We ran HSE12 on AlCu(0 1 0) [P21/m, monoclinic] (10.0-Å-thick slab) and found that its DOS near E_F (about ±0.2 eV) is 0.277 states/eV per atom.